rhombohedral Na₂InBiI₆ in R3, No. 146, -0.5% equibiaxial strain in (0001) | LDA (remark: doubtful) | me* 0.58 mₑ
delafossite CuInO2 in R-3m, +3.38% shear strain between [0001] and [11-20] | r2SCAN | me* 0.51 mₑ
triclinic C₂₀H₂₄N₄O₁₀ in P1̄, No. 2, at 1.5 gigapascals | PBEsol+D3(BJ) | me* 4.40 mₑ
beta-cristobalite SiO2 in I-42d, +2.25% shear strain between [100] and [001] | r2SCAN | me* 0.55 mₑ; vs measured: SiO2 (amorphous): electron mass 0.5 m_e (film, tunnelling effective mass, thermally grown thin oxide, Fowler-Nordheim tunnelling)
triclinic C₄H₁₀Br₂CuN₁₀ in P1̄, No. 2, at 8 gigapascals | HSEsol (remark: doubtful) | me* 4.99 mₑ
HfSeH2 in R3m | HSE06 (remark: doubtful) | me* 0.31 mₑ
triclinic C₆H₁₀INO₂ in P1̄, No. 2, at 8 gigapascals | r2SCAN+rVV10 (remark: doubtful) | me* 3.71 mₑ
KLiSn4I10 in I422 | optB88-vdW (remark: doubtful) | me* 0.36 mₑ
tetragonal Zn₂HgS₂Te in I4̄m2, No. 119, at 6 gigapascals | optB86b-vdW | me* 0.08 mₑ
tetragonal NaAgGa₂S₄ in I4̄2m, No. 121 | r2SCAN | me* 0.23 mₑ
tetragonal NaAgTlPO₄ in I4̄, No. 82 | WC | me* 0.61 mₑ
orthorhombic YLuO₃ in Pnma, No. 62, +3% equibiaxial strain in (100) | PBEsol | me* 0.44 mₑ
tetragonal Tl₂MnSiS₄ in I4̄2m, No. 121, lattice parameters set to Tl₂MnSiSe₄ values | r2SCAN | me* 0.35 mₑ
tetragonal Nb₂Co₂SiGe in P4̄m2, No. 115, uniaxially strained by +1.2% along [001] | r2SCAN (remark: doubtful) | me* 0.27 mₑ
powellite (calcium molybdate) | r2SCAN+rVV10 | me* 2.76 mₑ
Ga2Al2PAs3 in P3m1, +2% uniaxial strain along [0001], other dimensions held | HSE06 (remark: doubtful) | me* 0.32 mₑ
tetragonal RbMg₄As₃ in P4/mmm, No. 123 | LMBJ | me* 0.44 mₑ
tetragonal CsNa₂SbSe₄ in I4̄2m, No. 121, uniaxially strained by +0.8% along [100] | PBEsol+D3(BJ) | me* 0.38 mₑ
monoclinic GeSi₁₃ in Cm, No. 8, uniaxially strained by +1.6% along [010] | GFN1-xTB (tight binding) (remark: doubtful: the gap is so narrow that the bands may be inverted) | me* 0.34 mₑ
trigonal TlNiAlF₆ in P312, No. 149 | mBJ | me* 6.01 mₑ
tetragonal NaLiWO₄ in I4̄, No. 82 | LAK | me* 0.80 mₑ
tetragonal GeH₈ in I4̄m2, No. 119, at 1 gigapascals | mTASK | me* 0.86 mₑ
orthorhombic LuInTe₃ in Cmc2₁, No. 36 | BLYP+D3(BJ) | me* 0.30 mₑ
orthorhombic C₃H₂₀N₄O₁₀ in Fmm2, No. 42, at 2 gigapascals | HSE06+D3(BJ) | me* 0.65 mₑ